DFT results

Compound	Space group	Case	Method	Remark	Calculated largest spacing between adjacent energy levels near the Fermi level [eV]	Calculated highest occupied to lowest unoccupied eigenvalue gap [eV]	net spin magnetic moment per cell [Bohr magnetons]	Largest single-site spin moment (m_max) [Bohr magnetons]	experiment
BaTiO3	Pm	neutral Ti-on-Ba antisite, 30-atom cell	DFT-HSE06	doubtful: the moment doesn't fit the electron count, so bands are partly filled on this k-mesh	1.953	0.000	1	0.820	BaTiO3 (perovskite): band gap = 3.2 eV (approximate, undoped)